Calculated properties

- free pair of neutral cadmium and xenon atoms, lowest state identified, negative values mean the xenon end is negative: scalar-relativistic r²SCAN dipole moment (0.35 Å apart) 0.14 D, dipole moment (0.4 Å apart) 0.52 D, dipole moment (0.45 Å apart) 2.03 D, dipole moment (0.5 Å apart) 3.10 D, dipole moment (0.6 Å apart) -1.74 D, dipole moment (0.7 Å apart) 1.31 D
- gas-phase dissociative ionization e⁻ + Sn(OH)(dmamp) → Sn(dmamp) + OH⁺ + 2 e⁻, dmamp: 1-dimethylamino-2-methyl-2-propoxo: PBE0-D3(BJ)//ωB97X-D3(BJ) (remark: not checked against measurements) thermochemical threshold energy at 0 K 16.96 eV
- amorphous In-Ga-Zn-O (In:Ga:Zn = 2:1:1), O atom (bonded to 3 In; 3.94 Å from the defect) at an O vacancy (charge 0; the missing O was bonded to 4 In; nearest metals In at 1.7 Å, In at 1.9 Å, In at 2.4 Å, In at 2.7 Å and In at 3.6 Å): LAK on r²SCAN geometries (remark: such values missed their lab check; a learned potential made the glass) quadrupole coupling C_Q of ¹⁷O -4.81 MHz
- Al2O3 in R-3c, corundum-type structure, in compression along [0001], other stresses relaxed: r²SCAN transverse strain (along [2-1-10], at 12% compressive strain) 2.9 %, transverse strain (along [2-1-10], at 14% compressive strain) 3.5 %, transverse strain (along [2-1-10], at 16% compressive strain) 4.2 %, transverse strain (along [2-1-10], at 18% compressive strain) 4.8 %, transverse strain (along [2-1-10], at 20% compressive strain) 5.6 %, transverse strain (along [2-1-10], at 22% compressive strain) 6.4 %
- Si₃N₄ (amorphous), reaction Si-N + H2S → Si-SH + H-N of one molecule with one Si-N bond, encounter complex before reaction at one typical 1.65 Å bond, first shell of attacked Si: 4 N, of departing N: 2 Si, angle at N 129°: r²SCAN+rVV10 (remark: a learned potential made the glass) Bader charge of the attacked Si 3.11 e, Bader charge of the leaving N -2.23 e, Bader charge of the molecule's S 0.13 e, Bader charge of the transferred H -0.14 e
- indium zinc oxide (amorphous, 5 In per 1 Zn), O atom (bonded to 3 In; to 4 In without the defect; 3.23 Å from the defect) at interstitial H (charge +1; as a hydroxyl; nearest metals Zn at 2.2 Å, In at 2.5 Å, In at 2.5 Å, Zn at 2.7 Å and In at 2.8 Å): HSE06 on r²SCAN geometries (remark: such values missed their lab check; a learned potential made the glass) quadrupole coupling C_Q of ¹⁷O 5.49 MHz
- AlH₂F(ads) → AlHF(ads) + H(ads) on IrAl(110) with mixed Al/Ir termination: harmonic transition-state theory on rev-vdW-DF2 (remark: this method missed its lab check on barriers; a bond is so stretched that an adsorbate may be little more than its pieces) log10 of the forward rate constant in s⁻¹ (200 °C) 12.9, log10 of the forward rate constant in s⁻¹ (300 °C) 13.0, log10 of the forward rate constant in s⁻¹ (400 °C) 13.1, log10 of the backward rate constant in s⁻¹ (300 °C, per site at unit coverages) 10.1
- S interstitial defect inside an unsupported 2H-MoS₂ monolayer with 2% in-plane biaxial compressive strain: HSE06 (remark: the same atoms are lower as another defect; such sites, shapes and spins missed their lab check) net spin moment (charge +2) 0.0 μB, net spin moment (charge +1) 1 μB, net spin moment (charge 0) 0.0 μB, net spin moment (charge -1) 3 μB
- amorphous In-Ga-Zn-O (In:Ga:Zn = 4:1:1), O atom (bonded to 1 In, 2 Ga and 1 Zn at 1.83 to 2.39 Å), pristine structure from quench run 1: r²SCAN with semicore states (remark: such values missed their lab check; a learned potential made the glass) quadrupole coupling C_Q of ¹⁷O -3.74 MHz
- Pca2₁ ZrO₂ with 6.25% Al on cation sites, compensated by vacancies on 1.56% of O sites, in-plane lattice fixed to the polar phase's (111) plane at +1% biaxial strain, most stable orientation of this phase, one Zr₃₀Al₂O₆₃ special quasirandom structure: HSE06 on r²SCAN+rVV10 geometries (remark: not checked against measurements) highest filled level relative to the polar Pca21 film's (aligned at the anions) 0.00 eV, lowest empty level relative to the polar Pca21 film's (aligned at the anions) 0.00 eV
- gas-phase dissociation SnCl3(NMe2) → SnCl2(NMe2) + Cl: PBE0-D3(BJ)//ωB97X-D3(BJ) (remark: not checked against measurements) bond dissociation energy at 0 K 3.18 eV
- gaseous MoSCl2⁺, doublet, cation of: dichlorosulfidomolybdenum: ωB97X-D3(BJ) zero-point energy 0.127 eV
- an O vacancy holding one H in amorphous In-Ga oxide (In:Ga = 1:5), mean over sites: r²SCAN (remark: a learned potential made the glass; not checked against measurements; the RPA puts such levels lower in energy; some of its traps are shallow in r2SCAN, and may ionise in a larger cell) transition level below conduction band (+1/-1) -0.59 eV, transition level below conduction band (+1/-1, after any downhill hop at each charge) -0.68 eV
- atomic Si adsorbed on Si-terminated C54-TiSi2(111) precovered with 8.8 Si per nm², simulation cell of 1.36 nm² in the surface plane: r²SCAN+rVV10//rev-vdW-DF2 (remark: the same calculation in rev-vdW-DF2 missed its lab check on clean surfaces; the surface itself rearranges) change in adsorption energy from the clean surface (positive if weaker) 0.46 eV
- pair of bare Mo(110) and, as its reference, amorphous SiO₂ with 4.1 OH/nm², initial uptake of MoCl5 after the inhibitor N,N-dimethylaniline (100 Pa; a full layer wherever it stays), precursor gas at 10 Pa: transition-state theory on rev-vdW-DF2//r²SCAN+rVV10 (no better than guessing on published processes) (remark: this method missed its lab check on sticking probabilities; first steps on ideal surfaces, not a film's selectivity; one patch of a glass that a learned potential made; the limits are for a further step that takes 1 s or no time; the slab has a lower form; this approach missed its lab check on selectivity; uptake on Mo(110) may be too high; uptake on SiO2 may be too low) lower limit of log10 of the uptake rate on Mo(110) over that on SiO2 (400 °C) 0.8, lower limit of log10 of the uptake rate on Mo(110) over that on SiO2 (550 °C) -1.9, upper limit of log10 of the uptake rate on Mo(110) over that on SiO2 (400 °C) 2.5, upper limit of log10 of the uptake rate on Mo(110) over that on SiO2 (550 °C) 2.8
- BaTiO₃ in its perovskite form, (001) thin film, -3% in-plane biaxial strain, P4mm, pseudocubic setting with a ≤ b, single domain, clamped cell, 0 K: LDA (remark: the same calculation in r2SCAN+rVV10 missed its lab check; the cell is polar, so this may be a frozen ferroelectric's response) mean static permittivity 52.2, static permittivity normal to the film 22.1, static permittivity along a 67.3, static permittivity along b 67.3, static permittivity along c 22.1
- amorphous TiO₂ with 4.1 OH/nm², reaction O-H* + MoCl5 → O-MoCl4* + HCl at a full inhibitor layer of bis(dimethylamino)dimethylsilane (bound by SiMe2(NMe2)2 + H* → SiC4H12N* + C2H7N; 2.0 per nm²), less one molecule per cell,, 1.46 nm² periodic slab, gas held at 10 Pa: transition-state theory on r²SCAN+rVV10 (remark: not checked against measurements; one patch of a glass that a learned potential made; with estimated vibrations) log10 of the net rate per site in s⁻¹, ignoring competing reactions (250 °C) 2.9, log10 of the net rate per site in s⁻¹, ignoring competing reactions (400 °C) 3.0, log10 of the net rate per site in s⁻¹, ignoring competing reactions (550 °C) 2.4
- W(110) with 5.3×10¹⁴ Cl/cm² on its terrace, etch step *WOCl + *Cl → WOCl2(g) (the W is an adatom, and takes Cl from the terrace), lateral cell area of 1.13 nm²: RPBE//r²SCAN+rVV10 (remark: not checked against measurements; the open-shell product is less sure) reaction energy (to the separated products) 3.42 eV, desorption energy of the gaseous product 2.96 eV, desorption energy of the gaseous product (from its lowest adsorbed form found) 3.39 eV
- hafnium nitride in Fm3̄m, Ni diffusion by exchange with a vacancy, replacing hafnium, with a hafnium-site vacancy as its partner: PBEsol on r²SCAN geometries (remark: not checked against measurements) solute-vacancy binding energy (positive if they attract) -0.01 eV
- an isolated pair of neutral Se and Mo atoms, lowest electronic state found, relative to the separate atoms: scalar-relativistic Hartree-Fock (remark: not checked against measurements) interaction energy (0.3 Å apart) 8994.3 eV, interaction energy (0.35 Å apart) 6013.9 eV, interaction energy (0.4 Å apart) 4182.9 eV, interaction energy (0.45 Å apart) 3038.4 eV, interaction energy (0.5 Å apart) 2206.9 eV, interaction energy (0.6 Å apart) 1170.5 eV
- thermal ALD of Mo on Mo(110) from Mo(CO)6, then O3, doses: 10 Pa for 2 s then 100 Pa for 10 s, with 5 s purges: a mean-field microkinetic model on r²SCAN+rVV10//rev-vdW-DF2 (worse than guessing on published processes) (remark: this model missed its lab check; the model has no sink for the precursor's carbon, so any that stays limits growth; saturation is unsure, as dense layers rebuild the surface; self-limited growth, with solid MoO2 favoured) net Mo growth per cycle (100 °C) 2.6 atoms/nm²
- amorphous Y2Si2O7, reaction Si-O + H2O → Si-OH + H-O of one molecule with one Si-O bond, at one 1.62 Å bond picked as typical, with the attacked Si bonded to 4 O, and the leaving O to 1 Si and 2 Y at angles of 96° and 122° to the bond, in the product: r²SCAN+rVV10 (remark: a learned potential made the glass; other bonds change too; the molecule splits at another bond first; the attacked bond doesn't fully break) distance from the attacked Si to the leaving O 1.79 Å, distance from the attacked Si to the molecule's O 1.83 Å, distance from the molecule's O to the transferred H 3.13 Å, distance from the leaving O to the transferred H 0.99 Å
- m-hafnium oxide, P-for-O substitution (PO), 3-fold Hf-coordinated O site, mean distance 2.08 Å, total magnetic moment 0 μB for q = +5 and 1 μB for q = +4, metastable configuration for q = +4: HSE06 (remark: it has rearranged away from the named sites; one charge is never the lowest (negative U); such values missed their lab check) emission width at 0 K (electron capture at charge +5) 0.45 eV
- amorphous In-Ga oxide (In:Ga = 3:1), O atom (bonded to 1 In and 2 Ga; 3.50 Å from the defect) at interstitial H (charge -1; as a hydroxyl; nearest metals In at 2.4 Å, In at 2.5 Å, In at 2.6 Å, Ga at 2.9 Å and In at 2.9 Å): r²SCAN (remark: not checked against measurements; a learned potential made the glass; it may ionize in a larger cell; metals trap two of the electrons, and in HSE06 such forms are almost never as stable as charge +1; without the cell's charged background, about 0.2 eV higher per unit of positive charge; with the core hole its sign may differ) initial-state O 1s binding-energy shift (relative to its element's mean in the defect-free film) -0.40 eV, initial-state O 1s binding-energy shift (relative to the same atom without the defect) -0.12 eV
- the gas-phase reaction SiF4(py) → SiF4 + pyridine, py: pyridine: PBE0-D3(BJ) (remark: not checked against measurements) bond dissociation enthalpy at 298 K 40.2 kJ/mol, reaction entropy at 298 K and 1 bar 148 J/(mol K)
- OH- and H-passivated Si(100)-2×1 (one of each per dimer, OH lining one side of the row and H the other), Al atom (bonded to O and 2 C, and to O of the surface) of intact adsorbed AlMe2(OiPr), adsorbed at an areal density of 0.85/nm²: HSE06 ΔSCF on r²SCAN+rVV10 geometries (remark: not checked against measurements) core-level Al 2p3/2 binding-energy shift (relative to Al bonded to O and 2 C in gaseous AlMe2(OiPr)) -2.10 eV
- vacancy of S beside a vacancy of S in the same plane in free-standing monolayer WSSe (Janus 2H): rev-vdW-DF2 (remark: such values missed their lab check) transition level above valence band (0/-1) 1.58 eV, transition level below conduction band (0/-1) 0.16 eV, transition level relative to the vacuum level (0/-1) -4.06 eV
- reaction [CH3][N]1[SiH]2[N]([CH3])[C]12[CH3]* → cyclo[C(CH3)N(CH3)SiHN(CH3)]* on Ir(111): harmonic transition-state theory on r²SCAN+rVV10//rev-vdW-DF2 (remark: the same calculation in rev-vdW-DF2 missed its lab check on barriers; a pose with a barely broken bond is lower; it probably has a faster way to split; further bonds break past the saddle) log10 of the forward rate constant in s⁻¹ (200 °C) 8.9, log10 of the forward rate constant in s⁻¹ (300 °C) 9.6, log10 of the forward rate constant in s⁻¹ (400 °C) 10.1
- gaseous RuH2F2, name: difluorodihydridoruthenium: binary-encounter-Bethe (BEB) theory on Hartree-Fock orbitals with an ωB97M-V threshold (remark: not checked against measurements; Hartree-Fock's electronic state may differ from DFT's) electron-impact ionization rate coefficient (Maxwellian electrons, kT = 2 eV) 4.1e-17 m³/s, electron-impact ionization rate coefficient (Maxwellian electrons, kT = 3 eV) 5.1e-16 m³/s, electron-impact ionization rate coefficient (Maxwellian electrons, kT = 5 eV) 4.8e-15 m³/s, electron-impact ionization rate coefficient (Maxwellian electrons, kT = 10 eV) 3.4e-14 m³/s
- aqueous [VO(C₆H₅O₂)(OH)(H₂O)₂]⁺ ion, octahedral, singlet, ligand bound by 1 phenolic O and 1 phenolic OH, protonated at coordinated phenolic O; ligand, in any protonation state: catecholate: B3LYP-D4/C-PCM with 12 explicit outer waters number of hydrogen bonds accepted from the outer waters 1
- copper in Fm3̄m, bismuth replacing copper at the intrinsic stacking fault on the (111) plane: PBEsol on r²SCAN geometries (remark: not checked against measurements) segregation energy (on the site nearest the fault plane, negative if bound) -0.136 eV
- reaction NH₃* + O* → NH₂* + OH* on Si-terminated NbSi₂(101̄2): RPBE//rev-vdW-DF2 (remark: not checked against measurements; the surface itself rearranges) reaction energy (each species adsorbed separately) -0.17 eV